{"compound": "monoclinic PtAuSe₄", "space_group": "No. 12", "method": "r2SCAN+rVV10", "exfoliation energy [meV/Å²]": 34.4, "exfoliation energy [meV/atom]": 145, "exfoliation energy without relaxing the layer [meV/Å²]": 45.6, "layer states at Fermi level [per eV per atom]": 0.35, "layer work function [eV]": 5.28}
{"compound": "monoclinic PdRhTe₄", "space_group": "No. 10", "method": "r2SCAN+rVV10", "exfoliation energy [meV/Å²]": 42.7, "exfoliation energy [meV/atom]": 198, "layer states at Fermi level [per eV per atom]": 0.34, "layer work function [eV]": 5.11, "layer thickness between outermost nuclei [Å]": 2.99}
{"compound": "monoclinic Nb₂NiTe₂Se₄", "space_group": "No. 12", "method": "r2SCAN+rVV10", "exfoliation energy [meV/Å²]": 20.9, "exfoliation energy [meV/atom]": 75, "layer states at Fermi level [per eV per atom]": 0.28, "layer band overlap [eV]": 0.54, "layer work function [eV]": 5.03}
{"compound": "monoclinic AsO₂ (arsenic dioxide)", "space_group": "No. 11", "method": "r2SCAN+rVV10", "exfoliation energy [meV/Å²]": 21.6, "exfoliation energy [meV/atom]": 56, "layer ionisation energy [eV]": 7.40, "layer electron affinity [eV]": 3.13}
{"compound": "monoclinic PbHfI₆", "space_group": "No. 12", "method": "r2SCAN+rVV10", "exfoliation energy [meV/Å²]": 13.3, "exfoliation energy [meV/atom]": 88, "layer ionisation energy [eV]": 6.40, "layer electron affinity [eV]": 4.00}
{"compound": "rhombohedral Ba₄N₂F", "space_group": "No. 166", "method": "r2SCAN+rVV10", "exfoliation energy [meV/Å²]": 43.9, "exfoliation energy [meV/atom]": 85, "layer states at Fermi level [per eV per atom]": 0.37, "layer work function [eV]": 3.12, "layer thickness between outermost nuclei [Å]": 9.48}
{"compound": "trigonal BaPb₂(BO₃)₂", "space_group": "No. 147", "method": "r2SCAN+rVV10", "exfoliation energy [meV/Å²]": 13.4, "exfoliation energy [meV/atom]": 28, "exfoliation energy from a better stacking [meV/Å²]": 14.5, "layer ionisation energy [eV]": 5.26}
{"compound": "rhombohedral Ba₂CuAu", "space_group": "No. 160", "method": "r2SCAN+rVV10", "exfoliation energy [meV/Å²]": 37.8, "exfoliation energy [meV/atom]": 172, "layer states at Fermi level [per eV per atom]": 0.98, "layer work function [eV]": 2.74, "layer thickness between outermost nuclei [Å]": 4.09}
{"compound": "TaNi2Te2", "space_group": "Pnma", "method": "r2SCAN+rVV10", "exfoliation energy [meV/Å²]": 23.1, "exfoliation energy [meV/atom]": 53, "layer states at Fermi level [per eV per atom]": 0.42, "layer work function [eV]": 4.47, "layer thickness between outermost nuclei [Å]": 5.45}
{"compound": "tetragonal AmIF", "space_group": "No. 129", "method": "r2SCAN+rVV10", "exfoliation energy [meV/Å²]": 17.8, "exfoliation energy [meV/atom]": 53, "layer ionisation energy [eV]": 3.92}
{"compound": "SrCaPd", "space_group": "P21/m", "method": "r2SCAN+rVV10", "exfoliation energy [meV/Å²]": 49.1, "exfoliation energy [meV/atom]": 211, "layer states at Fermi level [per eV per atom]": 0.34, "layer work function [eV]": 2.77, "layer net moment [μB per formula unit]": 0.10}
{"compound": "monoclinic NaBr·2H₂O", "space_group": "No. 14", "method": "r2SCAN+rVV10", "exfoliation energy [meV/Å²]": 28.5, "exfoliation energy [meV/atom]": 61, "exfoliation energy without relaxing the layer [meV/Å²]": 37.8, "layer ionisation energy [eV]": 6.16}
{"compound": "monoclinic MnAsSe₄", "space_group": "No. 12", "method": "r2SCAN+rVV10", "exfoliation energy [meV/Å²]": 20.7, "exfoliation energy [meV/atom]": 77, "exfoliation energy from a better stacking [meV/Å²]": 20.9, "layer states at Fermi level [per eV per atom]": 0.25, "layer work function [eV]": 5.53}
{"compound": "orthorhombic LuSI", "space_group": "No. 59", "method": "r2SCAN+rVV10", "exfoliation energy [meV/Å²]": 12.3, "exfoliation energy [meV/atom]": 44, "layer ionisation energy [eV]": 6.71, "layer electron affinity [eV]": 3.69}
{"compound": "monoclinic Ti₂VCl₆", "space_group": "No. 12", "method": "r2SCAN+U+rVV10", "exfoliation energy [meV/Å²]": 12.9, "exfoliation energy [meV/atom]": 50, "layer ionisation energy [eV]": 5.31, "layer electron affinity [eV]": 3.17}
{"compound": "hexagonal CdBr₂ (cadmium dibromide)", "space_group": "No. 186", "method": "r2SCAN+rVV10", "exfoliation energy [meV/Å²]": 12.4, "exfoliation energy [meV/atom]": 57, "layer ionisation energy [eV]": 7.59, "layer electron affinity [eV]": 3.61, "layer thickness between outermost nuclei [Å]": 3.14}
{"compound": "rhombohedral ZrHTeBr", "space_group": "No. 160", "method": "r2SCAN+rVV10", "exfoliation energy [meV/Å²]": 18.4, "exfoliation energy [meV/atom]": 54, "layer step in vacuum level [eV]": 0.85, "layer thickness between outermost nuclei [Å]": 3.86}
{"compound": "TlSrTeBr", "space_group": "R3m", "method": "r2SCAN+rVV10", "exfoliation energy [meV/Å²]": 17.3, "exfoliation energy [meV/atom]": 80, "layer step in vacuum level [eV]": 1.27, "layer thickness between outermost nuclei [Å]": 5.34}
{"compound": "FrHg2F7", "space_group": "Cmmm", "method": "r2SCAN+rVV10", "exfoliation energy [meV/Å²]": 40.9, "exfoliation energy [meV/atom]": 114, "exfoliation energy without relaxing the layer [meV/Å²]": 51.4, "layer states at Fermi level [per eV per atom]": 0.23, "layer work function [eV]": 7.47}
{"compound": "triclinic CuP₄S₃Br", "space_group": "No. 2", "method": "r2SCAN+rVV10", "exfoliation energy [meV/Å²]": 18.2, "exfoliation energy [meV/atom]": 28, "layer ionisation energy [eV]": 5.38, "layer electron affinity [eV]": 3.34}
{"compound": "monoclinic As₃SeI₇", "space_group": "No. 8", "method": "r2SCAN+rVV10", "exfoliation energy [meV/Å²]": 15.2, "exfoliation energy [meV/atom]": 79, "layer step in vacuum level [eV]": 0.08}
{"compound": "trigonal Tl₆TeS₂", "space_group": "No. 157", "method": "r2SCAN+rVV10", "exfoliation energy [meV/Å²]": 23.5, "exfoliation energy [meV/atom]": 117, "layer step in vacuum level [eV]": 0.11}
{"compound": "Ac2SiI2", "space_group": "R-3m", "method": "r2SCAN+rVV10", "exfoliation energy [meV/Å²]": 11.5, "exfoliation energy [meV/atom]": 43, "layer ionisation energy [eV]": 4.98, "layer electron affinity [eV]": 4.35}
{"compound": "monoclinic Li₂ThCl₈", "space_group": "No. 12", "method": "r2SCAN+rVV10", "exfoliation energy [meV/Å²]": 7.2, "exfoliation energy [meV/atom]": 42, "layer ionisation energy [eV]": 8.39}
{"compound": "CuSbSe2", "space_group": "Pnma", "method": "r2SCAN+rVV10", "exfoliation energy [meV/Å²]": 45.1, "exfoliation energy [meV/atom]": 142, "layer ionisation energy [eV]": 4.29, "layer electron affinity [eV]": 3.97}
{"compound": "monoclinic Ca₂MgBr₆", "space_group": "No. 12", "method": "r2SCAN+rVV10", "exfoliation energy [meV/Å²]": 10.2, "exfoliation energy [meV/atom]": 49, "exfoliation energy from a better stacking [meV/Å²]": 10.5, "layer ionisation energy [eV]": 7.88}
{"compound": "ThHSI", "space_group": "R3m", "method": "r2SCAN+rVV10", "exfoliation energy [meV/Å²]": 17.0, "exfoliation energy [meV/atom]": 61, "exfoliation energy from a better stacking [meV/Å²]": 17.5, "layer step in vacuum level [eV]": 1.04}
{"compound": "monoclinic IrBrCl₂", "space_group": "No. 12", "method": "r2SCAN+rVV10", "exfoliation energy [meV/Å²]": 14.9, "exfoliation energy [meV/atom]": 61, "layer ionisation energy [eV]": 6.25}
{"compound": "rhombohedral Eu₂TeBr₂", "space_group": "No. 166", "method": "r2SCAN+rVV10", "exfoliation energy [meV/Å²]": 11.2, "exfoliation energy [meV/atom]": 40, "exfoliation energy from a better stacking [meV/Å²]": 12.8}
{"compound": "triclinic CoSb₂O₃Br₂", "space_group": "No. 2", "method": "r2SCAN+U+rVV10", "exfoliation energy [meV/Å²]": 16.3, "exfoliation energy [meV/atom]": 43, "layer ionisation energy [eV]": 6.47, "layer electron affinity [eV]": 3.44}
{"compound": "orthorhombic NpI₃ (neptunium(III) iodide)", "space_group": "No. 63", "method": "r2SCAN+rVV10", "exfoliation energy [meV/Å²]": 14.8, "exfoliation energy [meV/atom]": 80, "layer ionisation energy [eV]": 5.67, "layer electron affinity [eV]": 4.03}
{"compound": "rhombohedral Bi₂MgTe₄", "space_group": "No. 166", "method": "r2SCAN+rVV10", "exfoliation energy [meV/Å²]": 18.8, "exfoliation energy [meV/atom]": 44, "layer ionisation energy [eV]": 5.40}